First-principles data

compound; space group; case; functional; average DOS within approximately ±0.4 eV of the Fermi level [states/eV per atom]
HfMoCN; P3, No. 143; W_Mo (6-fold site), 1 in every 9 substituted; RPBE; 0.307